* KNaZnO2 in No. 15, (010) face, d_slab = 9.6 Å: MACE-MPA-0 (machine-learned potential) surface energy 0.53 J/m2
* hexagonal close-packed aluminum, (10-11) face, d_slab = 6.5 Å: BLYP (remark: doubtful: it includes the strain energy of another functional's geometry) surface energy 0.30 J/m2; vs experiment: Al (Fm-3m): mean surface energy 1.14 J/m² (in ultra high vacuum or helium)
* Sc2V2O7 in No. 12, (010) face, d_slab = 13.3 Å: PBEsol surface energy 1.31 J/m2
* Cu2HgGeSSe3 in No. 8, (010) face, d_slab = 16.1 Å: PBEsol surface energy 0.51 J/m2
* Pd2AuZn6 in P-62m, (10-10) surface, 12.7 Å film: r2SCAN surface energy 1.23 J/m2
* ZnGa4Al5 in No. 10, (110) face, d_slab = 8.1 Å: HSEsol (remark: doubtful: it includes the strain energy of another functional's geometry) surface energy 0.85 J/m2
* YTi2Rh2 in I4/mmm, (100) surface, 4.2 Å film: PET-OMAD-S (machine-learned potential) surface energy 1.58 J/m2
* Y6Bi3TeSe2 in No. 12, (010) face, d_slab = 19.2 Å: PET-OMat-S (machine-learned potential) surface energy 0.85 J/m2
* scandium dioxide in No. 12, (010) face, d_slab = 10.1 Å: r2SCAN surface energy 1.56 J/m2
* ordered AlAs0.5Sb0.5 in No. 156, (11-20) face, d_slab = 8.3 Å: PET-OMat-S+D3(BJ) (machine-learned potential) surface energy 0.70 J/m2
* ordered Ga0.25Al0.75P0.5As0.5 in No. 156, (11-20) face, d_slab = 7.9 Å: PBEsol surface energy 0.76 J/m2
* Ta6Nb5 in C2/m, (100) surface, 5.9 Å film: PBEsol surface energy 2.87 J/m2
* Ca2Pd2Cu in Fdd2, (100) surface, 9.6 Å film: HSE06 (remark: doubtful: it includes the strain energy of another functional's geometry) surface energy 0.99 J/m2
* K3BP2 in C2/c, (110) surface, 18.5 Å film: PET-OMat-S+D3(BJ) (machine-learned potential) surface energy 0.38 J/m2
* SrMg2InSn in No. 107, (100) face, d_slab = 4.7 Å: HISS (remark: doubtful: it includes the strain energy of another functional's geometry) surface energy 0.78 J/m2
* IrCo7Ni2 in No. 12, (100) face, d_slab = 18.7 Å: HSE06 (remark: doubtful: it includes the strain energy of another functional's geometry) surface energy 2.05 J/m2